When monoclinic Cu2CdIn2Se5(010) surface (Cm, #8) (6.2 Å thick film) is calculated with DFT-r2SCAN (remark: doubtful: the gap is so narrow that the bands may be crossed or inverted), the calculated Eg is 0.11 eV. We ran MEAM (force field) on monoclinic MnFe3Co (Cm, #8) and found that its minimum optical phonon frequency ω_min at the Γ point (imaginary modes negative) is 86.49 cm-1. We ran HSEsol on orthorhombic LaPd2Rh2Hg (Imm2, #44) and found that its calculated Eg is 0.00 eV. We ran DFT-PBEsol on orthorhombic Rb2PdSSe (Imm2, #44) and found that its Voigt–Reuss–Hill shear modulus is 15.52 GPa, its isotropic Young's modulus in the Voigt–Reuss–Hill (VRH) scheme is 40.16 GPa, its νH is 0.293, its longitudinal wave velocity of the polycrystalline aggregate is 3.341 km s⁻¹ and its S-wave velocity of the polycrystalline material is 1.806 km s⁻¹. We ran DFT-r2SCAN on orthorhombic ordered MgTe0.5S0.5 (Cmmm, #65) and found that its calculated Eg is 2.87 eV. We ran r2SCAN+D3(BJ) on a neutral Cu interstitial in K4HClBr2 (P2/m) (32-atom cell) and found that its total spin moment per cell is 1 μ_B and its maximum spin magnetic moment on a single atom is 0.100 μ_B. When the (100) surface of MnPdNiGa (I-4m2) (3.8 Å film) is calculated with MGGAC, the magnetic moment per atom is 1.17 Bohr magnetons per atom. When the point defect W_V (site 1 of 3) in trigonal TiTa2V3C3 (P3m1, #156) (1 out of 12) is calculated with optB86b-vdW, the average DOS within approximately ±0.4 eV of the Fermi level is 0.635 states/eV per atom. When the point defect O_i[0] in rhombohedral Rb4MnBr6 (R-3c, #167) (44-site supercell, all Δμ = 0 relative to the elemental phases) is calculated with DFT-HSE06, the defect formation enthalpy ΔHf is 0.76 eV. We ran DFT-HSE06 on rhombohedral ordered Ba0.5Sr0.5TiO3 (R3m, #160) and found that its electron band mass is 0.93 m0. We ran r2SCAN+SOC on trigonal La3In2Ga(10-10) surface (P-3m1, #164) (14.1 Å thick film) (remark: doubtful: it includes the strain energy of another functional's geometry) and found that its surface energy γ is 0.91 J m⁻². When the (100) surface of Zr2Co2Al (Immm) (6.0 Å film) is calculated with DFT-PBEsol, the surface energy γ is 2.16 J m⁻². When tetragonal BaAg2GaSn (P4/nmm, #129) is calculated with DFT-r2SCAN, the formation enthalpy is -0.35 eV per atom. We ran DFT-PBEsol on Fr2LiInCl6 (Fm-3m) and found that its calculated largest gap near EF is 2.834 eV and its calculated HOMO-LUMO gap is 2.834 eV. We ran DFT-HSE06 on a neutral Sr vacancy in SrRh2Sn2 (P4/nmm) (30-atom cell) and found that its average DOS within approximately ±0.4 eV of the Fermi level is 0.406 states/eV per atom. We ran DFT-r2SCAN on the point defect Ag_Au in purple gold (AuAl2) (1 out of 8) and found that its lattice parameter a is 6.011 Å, its mean distance between the dopant and its 8 nearest neighbours is 2.614 Å and its lattice volume change on a per-atom basis is 0.249 %. When Ti3Fe2Ru4Si3 (Imm2) is calculated with DFT-r2SCAN, the S-wave velocity of the polycrystalline material is 4.274 km s⁻¹ and the θD from elastic constants is 607.0 K. We ran optPBE-vdW on monoclinic RbInBr2 (C2/c, #15) (remark: doubtful: it relaxed to a cell whose proportions differ from the given one's by over 8%) and found that its V/N is 39.8 Å3/atom. When the point defect Zn_Ge in hexagonal LaRh6Ge3As (P-6m2, #187) (1 out of 9) is calculated with rVV10, the average DOS within approximately ±0.4 eV of the Fermi level is 0.420 states/eV per atom. We ran vdW-DF3-opt1 on LaZnAl (Pnma) (remark: doubtful: it includes the strain energy of another functional's geometry) and found that its formation enthalpy is -0.45 eV per atom. We ran MS0 on CaCrF5 (C2/c) and found that its maximum spin magnetic moment on a single atom is 2.819 μ_B. When tetragonal CoNi2Cu2Al5 (P4mm, #99) is calculated with optPBE-vdW, the magnetic moment per atom is 0.05 Bohr magnetons per atom. When scheelite-type SrMoO4 (I41/a) is calculated with RS-DDH, the calculated largest gap near EF is 6.553 eV and the calculated HOMO-LUMO gap is 6.553 eV. When tetragonal TaTe4 (tantalum tetratelluride) (P4/mcc, #124) is calculated with DFT-r2SCAN, the formation enthalpy is -0.28 eV per atom.